Simulation summary

Compound & System & Method & Mean in-plane Young's modulus of the sheet [N/m] \\
\hline
WTe2 & sheet & DFT-PBE & 85.55 \\
ZnSiBr₆ & free-standing 2D crystal & DFT-PBEsol & 24.77 \\
AsNbSe₄ & free-standing 2D crystal & DFT-PBE & 43.17 \\
CdI₂ & free-standing 2D crystal & PET-OMAD-S (machine-learned potential) & 21.39 \\